DFT results

Crystal, System, Functional, Remark, Binding energy (positive if bound) relative to 2 separate atoms of interstitial F 7.2 Å into the bixbyite In2O3 (Fermi level at the VBM of bixbyite In2O3) [eV]
an O vacancy with added 2 F near the interface of amorphous Al2O3 on bixbyite In2O3(001), 4.7 Å into the bixbyite In2O3 from interface 1, DFT-r2SCAN, one site in one model; not checked against measurements, 4.16